Calculated properties

IrPd3 [P21/m], (010) facet, 3.9 Å thick | DFT-PBEsol | density of states within about 0.2 eV of the Fermi level 1.577 states/eV per atom
cobalt, film, in (0001) orientation,, thickness of about 8 Å, with substitution of the outermost Co by Cu | DFT-PBE | density of states within about 0.2 eV of the Fermi level 0.519 states/eV per atom | spin polarisation near the Fermi level -31.95 % | largest spin moment on one atom 1.624 μB
TaMo2S5Se [Cm], 2D sheet, 1 monolayer | r2SCAN+rVV10 | density of states within about 0.2 eV of the Fermi level 0.327 states/eV per atom
FeCo4 [I4/mmm], (110) facet, 6.9 Å thick | DFT-PBEsol | density of states within about 0.2 eV of the Fermi level 1.167 states/eV per atom | spin polarisation near the Fermi level -71.73 % | largest spin moment on one atom 2.870 μB
fluorite-type platinum dialuminide, (110) facet, 8.3 Å thick | DFT (r2SCAN) | density of states within about 0.2 eV of the Fermi level 0.404 states/eV per atom
cadmium(II) oxide, film, in (001) orientation,, thickness of about 12 Å, with substitution of the outermost Cd by Fe | DFT-PBE | density of states within about 0.2 eV of the Fermi level 0.824 states/eV per atom | spin polarisation near the Fermi level -96.08 % | largest spin moment on one atom 3.639 μB
MoAl5 [P6322], (10-10) facet, 4.2 Å thick | DFT-PBEsol | density of states within about 0.2 eV of the Fermi level 0.734 states/eV per atom
hafnium, film, in (10-10) orientation,, with a thickness of about 11 Å | DFT (LDA) | density of states within about 0.2 eV of the Fermi level 1.321 states/eV per atom
Ni2In3 [P-3m1] | WC | density of states within about 0.2 eV of the Fermi level 0.339 states/eV per atom
bcc iron, (110) facet, 9.8 Å thick | DFT-PBEsol | density of states within about 0.2 eV of the Fermi level 1.145 states/eV per atom | spin polarisation near the Fermi level 22.00 % | largest spin moment on one atom 2.422 μB
Ta2V3CN4 [I4/mmm] | DFT-PBE | density of states within about 0.2 eV of the Fermi level 0.617 states/eV per atom
ZrRu2 [P63/mmc], (10-10) facet, 13.3 Å thick | DFT (r2SCAN) | density of states within about 0.2 eV of the Fermi level 1.212 states/eV per atom
ordered PtGe0.5Si0.5 [Pmn21], (100) facet, 5.4 Å thick | revPBE | density of states within about 0.2 eV of the Fermi level 0.425 states/eV per atom
Nb [Im-3m] | SCAN | density of states within about 0.2 eV of the Fermi level 1.397 states/eV per atom | mean Fermi velocity 6.073 10⁵ m/s
beta-brass (CuZn) | DFT-PBE | density of states within about 0.2 eV of the Fermi level 0.252 states/eV per atom | mean Fermi velocity 12.85 10⁵ m/s
Ta2CS [R-3m], (11-20) surface, 8.1 Å film | DFT-PBE | density of states within about 0.2 eV of the Fermi level 0.474 states/eV per atom
NiCu, (100) film, about 8 Å thick ({111} on the underlying cubic axes), with Fe for the outermost Cu | WC (remark: doubtful) | density of states within about 0.2 eV of the Fermi level 1.054 states/eV per atom | largest spin moment on one atom 2.815 μB
Ba3Al2Si2, film, in (010) orientation,, with a thickness of about 10 Å | DFT (r2SCAN) | density of states within about 0.2 eV of the Fermi level 0.638 states/eV per atom
CoPdNi2 [C2/m], (010) facet, 5.2 Å thick | DFT-PBE | density of states within about 0.2 eV of the Fermi level 1.452 states/eV per atom | spin polarisation near the Fermi level -82.85 % | largest spin moment on one atom 2.042 μB
In2Al5 [R-3m] | optB88-vdW | density of states within about 0.2 eV of the Fermi level 0.439 states/eV per atom
alpha-tantalum hemicarbide, (10-10) facet, 10.8 Å thick | DFT-PBEsol | density of states within about 0.2 eV of the Fermi level 0.652 states/eV per atom
AuIn2 [Fm-3m], (111) surface, 11.6 Å film | DFT (LDA) | density of states within about 0.2 eV of the Fermi level 0.506 states/eV per atom
ordered Ta0.5Nb0.5Se4 [P422], (100) facet, 12.0 Å thick | DFT (LDA) | density of states within about 0.2 eV of the Fermi level 0.430 states/eV per atom
PdAuSn2 [P-3m1], (10-10) surface, 14.6 Å film | DFT (r2SCAN) (remark: doubtful: the k-mesh, or the interpolation on it, may be too coarse) | density of states within about 0.2 eV of the Fermi level 0.423 states/eV per atom